DFT results

At the r2SCAN level, the (110) facet of VTaNbC₃ (I4mm) (4.4 Å thick film) shows a mean distance to the nearest neighbour of 2.079 Å, a distance between the film's outermost nuclei of 2.232 Å and a shortest distance between two atoms of 2.013 Å.
At the HSE06@PBE level, the (010) facet of Al₂GaPAs₂ (Imm2) (17.8 Å thick film) shows a calculated band gap of 1.7 eV.
According to r2SCAN, a neutral missing Al atom in CdAl₂Te₄ (P4̄2m) (28 atoms per supercell) has a mean outward shift of the defect site's first shell of neighbours of -0.367 Å and a largest shift of a host atom of 0.874 Å.
At the OFR2 level, Pb substituting for Sn (site 1 of 3) in Zn3Al2Sn3N8 (Pm) (1 in 6) (remark: doubtful: it includes the strain energy of another functional's geometry) shows a substitution energy of 1.6 eV.
At the EAM (force field) level, Pt₃Ag₇ (Pmm2) shows a lowest optical phonon at the zone centre (negative if imaginary) of 30.44 cm⁻¹.
At the BEEF-vdW level, Pb substituting for Ti in Ti3Ni4 (R-3) (1 in 12) (remark: doubtful: it includes the strain energy of another functional's geometry) shows a substitution energy of 1.5 eV.
According to r2SCAN, the (101̄0) facet of Ca₃PdIn₃Ge₂ (P6̄2m) (12.6 Å thick film) has a density of states within about 0.2 eV of the Fermi level of 0.485 states/eV per atom.
According to rVV10, AgCuS₆ (P1̄) has a density of states within about 0.4 eV of the Fermi level of 0.328 states/eV per atom.
According to PBEsol, a Pt-on-Al substitution (site 2 of 2) in D022 TaAl₃ (sublattice concentration 1/27) (remark: doubtful) has a substitution energy of -0.9 eV.
According to HSE06, a Si-on-Ge substitution in Ni₅SnGe (P4/mmm) (sublattice concentration 1/4) has a substitution energy of -0.7 eV.
According to r2SCAN, the (010) surface of Rh2AgZn3 (Cmmm) (6.3 Å film) has a density of states within about 0.2 eV of the Fermi level of 0.312 states/eV per atom.
At the PBEsol+SOC level, the (110) facet of Ti₃Fe₄Ga (P4/mmm) (4.1 Å thick film) (remark: doubtful) shows a surface energy of 2.3 J/m².